Simulation summary

Crystal, Case, Method, Remark, Result
AsH3 adsorbed on α-cristobalite SiO2(101) with 2.4 × 10¹⁴ OSiMe3 and 2.4 × 10¹⁴ OH per cm², "adsorbed without dissociation, 0.61/nm²", r2SCAN+rVV10, one of several forms of this termination, net atoms-in-molecules (Bader) charge on the adsorbate 0.04 e; vacuum energy level shift on adsorption -0.01 eV
CH2C(O)CHNCH_ads on copper (111), -, rev-vdW-DF2, -, net QTAIM charge on the adsorbate -0.73 e; adsorption-induced work function shift Δφ for a surface area of 0.9 nm² per adsorbate -0.50 eV; highest adsorbate normal-mode frequency (harmonic approximation) 3112 cm^-1